Computed values

With LDA, we obtain for ordered InP0.5As0.5 (space group P-4m2, no. 115) a min. optical phonon freq. at Γ (imag. as negative) of 56.26 cm-1.
With PET-OMAD-S (machine-learned potential), we obtain for simple cubic Si (input structure in space group R-3m) (remark: doubtful: it includes the strain energy of another functional's geometry) a total energy with respect to the Pm-3m structure of -1.16 meV atom⁻¹.